MACE-MPA-0 (machine-learned potential) gives CoRuCu16 [No. 12] a G_VRH of 50.36 GPa, a Hill-averaged Young's modulus of 134.8 GPa, a highest Γ-point phonon frequency of the simulation cell of 238.3 1/cm, a formation energy referenced to the I4/mmm phases of CoCu8 and RuCu8 of 0.097 meV/atom, a Poisson's ratio (Hill) of 0.338 and a polycrystalline P-wave velocity of 4.797 km/s.

PET-OMat-S (machine-learned potential) gives Sc4Ir2Rh [R-3m] a G_VRH of 41.27 GPa, a Hill-averaged Young's modulus of 111.4 GPa, an elastic modulus C11 of 179.8 GPa, an elastic modulus C12 of 93.60 GPa, an elastic modulus C13 of 102.8 GPa and an elastic modulus C33 of 158.0 GPa.

PBEsol gives MgBePb2P4 [I-4] a G_VRH of 29.96 GPa, a Hill-averaged Young's modulus of 77.25 GPa, an elastic modulus C11 of 82.84 GPa, an elastic modulus C12 of 49.15 GPa, an elastic modulus C13 of 47.46 GPa and an elastic modulus C33 of 96.34 GPa.

SevenNet-l3i5 (machine-learned potential) predicts that MgTa4Rh5 [P4/mmm] has a G_VRH of 34.81 GPa, a Hill-averaged Young's modulus of 98.39 GPa, an elastic modulus C11 of 210.1 GPa, an elastic modulus C12 of 161.6 GPa, an elastic modulus C13 of 179.8 GPa and an elastic modulus C33 of 265.7 GPa.

MACE-MPA-0+D3(BJ) (machine-learned potential) gives MgCd4Se2Te3 [No. 8] a G_VRH of 12.40 GPa, a Hill-averaged Young's modulus of 33.87 GPa, a Poisson's ratio (Hill) of 0.365, a polycrystalline P-wave velocity of 3.331 km/s, a polycrystalline shear wave velocity of 1.535 km/s and a θ_D from elastic constants of 162.2 K.

MACE-MPA-0 (machine-learned potential) gives MgZn3SeTe3 [Pmm2] a G_VRH of 19.05 GPa, a Hill-averaged Young's modulus of 50.07 GPa, a Poisson's ratio (Hill) of 0.314, a polycrystalline P-wave velocity of 3.807 km/s, a polycrystalline shear wave velocity of 1.983 km/s and a θ_D from elastic constants of 214.5 K.

PET-OMat-S (machine-learned potential) predicts that V12MoW [No. 2] has a G_VRH of 24.53 GPa, a Hill-averaged Young's modulus of 70.38 GPa, a highest Γ-point phonon frequency of the simulation cell of 253.5 1/cm, a formation energy referenced to the C2/m phases of V6Mo and V6W of 0.208 meV/atom, a Poisson's ratio (Hill) of 0.434 and a polycrystalline P-wave velocity of 5.255 km/s.

r2SCAN gives Li4MgZnCd2As4 [No. 121] a G_VRH of 37.96 GPa, a Hill-averaged Young's modulus of 92.13 GPa, a highest Γ-point phonon frequency of the simulation cell of 357.1 1/cm, a formation energy referenced to the P-4m2 phases of Li2MgCdAs2 and Li2ZnCdAs2 of 1.968 meV/atom, a Poisson's ratio (Hill) of 0.213 and a polycrystalline P-wave velocity of 4.784 km/s.

EAM (force field) gives Ni5Co3Cu3 [No. 8] a G_VRH of 74.68 GPa, a Hill-averaged Young's modulus of 194.9 GPa, a highest Γ-point phonon frequency of the simulation cell of 294.2 1/cm, a formation energy referenced to the C2/m phases of Ni5Cu6 and Ni5Co6 of 8.181 meV/atom, a Poisson's ratio (Hill) of 0.305 and a polycrystalline P-wave velocity of 5.466 km/s.

MACE-MPA-0 (machine-learned potential) gives GaB5P6 [No. 156] a G_VRH of 74.59 GPa, a Hill-averaged Young's modulus of 188.4 GPa, an elastic modulus C11 of 220.9 GPa, an elastic modulus C12 of 76.43 GPa, an elastic modulus C13 of 72.39 GPa and an elastic modulus C33 of 322.3 GPa.

PET-MAD-S 1.6 (machine-learned potential) gives SrRhGa3 [No. 107] a G_VRH of 22.68 GPa, a Hill-averaged Young's modulus of 61.03 GPa, an elastic modulus C11 of 98.69 GPa, an elastic modulus C12 of 29.95 GPa, an elastic modulus C13 of 62.56 GPa and an elastic modulus C33 of 98.54 GPa.

MACE-MPA-0 (machine-learned potential) gives LaZnGe [No. 119] a G_VRH of 44.70 GPa, a Hill-averaged Young's modulus of 109.4 GPa, an elastic modulus C11 of 115.5 GPa, an elastic modulus C12 of 45.13 GPa, an elastic modulus C13 of 34.87 GPa and an elastic modulus C33 of 134.6 GPa.

SevenNet-0 (machine-learned potential) gives TaMo2W6 [No. 44] a G_VRH of 29.41 GPa, a Hill-averaged Young's modulus of 85.12 GPa, a highest Γ-point phonon frequency of the simulation cell of 181.1 1/cm, a formation energy referenced to the I4/mmm phases of TaW8 and TaMo8 of -4.950 meV/atom, a Poisson's ratio (Hill) of 0.447 and a polycrystalline P-wave velocity of 4.291 km/s.

PET-OMAD-S (machine-learned potential) gives Sr6RhGa2 [P-62m] a G_VRH of 11.49 GPa, a Hill-averaged Young's modulus of 29.86 GPa, an elastic modulus C11 of 34.27 GPa, an elastic modulus C12 of 17.29 GPa, an elastic modulus C13 of 20.86 GPa and an elastic modulus C33 of 38.29 GPa.

MACE-MPA-0 (machine-learned potential) predicts that Co2PtNi4 [No. 44] has a G_VRH of 100.1 GPa, a Hill-averaged Young's modulus of 260.0 GPa, a Poisson's ratio (Hill) of 0.299, a polycrystalline P-wave velocity of 5.626 km/s, a polycrystalline shear wave velocity of 3.010 km/s and a θ_D from elastic constants of 440.1 K.

PBEsol predicts that BaPdO3 [No. 12] has a G_VRH of 31.12 GPa, a Hill-averaged Young's modulus of 82.96 GPa, a Poisson's ratio (Hill) of 0.333, a polycrystalline P-wave velocity of 4.329 km/s and a polycrystalline shear wave velocity of 2.167 km/s.

MACE-MPA-0 (machine-learned potential) gives Ca3MgHg4As4 [No. 1] a G_VRH of 11.73 GPa, a Hill-averaged Young's modulus of 31.92 GPa, a highest Γ-point phonon frequency of the simulation cell of 194.2 1/cm, a Poisson's ratio (Hill) of 0.360, a polycrystalline P-wave velocity of 2.839 km/s and a polycrystalline shear wave velocity of 1.327 km/s.

MACE-MPA-0 (machine-learned potential) predicts that lanthanum lutetium oxide [No. 187] has a G_VRH of 29.90 GPa, a Hill-averaged Young's modulus of 81.03 GPa, an elastic modulus C11 of 126.7 GPa, an elastic modulus C12 of 84.80 GPa, an elastic modulus C13 of 45.05 GPa and an elastic modulus C33 of 247.6 GPa.

SevenNet-0+D3(BJ) (machine-learned potential) gives W3S4Te2 [No. 8] a G_VRH of 14.58 GPa, a Hill-averaged Young's modulus of 40.12 GPa and a Poisson's ratio (Hill) of 0.376.

PET-OMat-S (machine-learned potential) predicts that Nb2FeGa3 [No. 194] has a G_VRH of 87.53 GPa, a Hill-averaged Young's modulus of 218.7 GPa, an elastic modulus C11 of 247.0 GPa, an elastic modulus C12 of 94.14 GPa, an elastic modulus C13 of 92.38 GPa and an elastic modulus C33 of 255.8 GPa.

MACE-MPA-0 (machine-learned potential) gives Mg3ZnIn2 [No. 123] a G_VRH of 13.40 GPa, a Hill-averaged Young's modulus of 36.24 GPa, an elastic modulus C11 of 58.64 GPa, an elastic modulus C12 of 27.03 GPa, an elastic modulus C13 of 36.12 GPa and an elastic modulus C33 of 52.35 GPa.

rVV10 predicts that GaSBr [No. 31] has a G_VRH of 14.25 GPa, a Hill-averaged Young's modulus of 35.50 GPa and a Poisson's ratio (Hill) of 0.246.

MACE-MPA-0 (machine-learned potential) predicts that MgYPd5P2 [No. 123] has a G_VRH of 50.06 GPa, a Hill-averaged Young's modulus of 132.7 GPa, an elastic modulus C11 of 178.5 GPa, an elastic modulus C12 of 87.78 GPa, an elastic modulus C13 of 107.0 GPa and an elastic modulus C33 of 178.5 GPa.

PET-OMAD-S (machine-learned potential) predicts that LiBC [P-6m2] has a G_VRH of 116.4 GPa, a Hill-averaged Young's modulus of 277.0 GPa, an elastic modulus C11 of 574.4 GPa, an elastic modulus C12 of 127.6 GPa, an elastic modulus C13 of -7.09 GPa and an elastic modulus C33 of 198.1 GPa.